{"formula": "amorphous HfSiO4", "case": "one Ne atom, at one cell's lowest site, centred 2.7 Å from the nearest atom of the undisturbed glass, closest contact Ne to O 2.73 Å", "xc": "r²SCAN on r²SCAN+rVV10 geometries", "remark": "not checked against measurements; a learned potential made the glass", "insertion energy (from the gas phase, negative when bound) [eV]": -0.02}